First-principles data

| Formula | System | Theory | Remark | avg. ICOHP (Cu–Cu back bonds, intact), before modification, surface Cu binding 2 added Cl [eV] | Bond-averaged ICOHP for intact back bonds from surface Cu with 2 added Cl to neighboring Cu, after modification [eV] |
|---|---|---|---|---|---|
| Cu(100) + 7.9 Cl/nm² (adsorbed on the bare surface) | 1.01 nm² cell | r²SCAN+rVV10 | from a provisional projection | -0.91 | -0.81 |